Computed values

When Mg2Cu2AsP in Imma is calculated with LDA (remark: doubtful: it includes the strain energy of another functional's geometry), the formation energy referenced to the P4/nmm phases of MgCuAs and MgCuP is 5.244 meV atom⁻¹.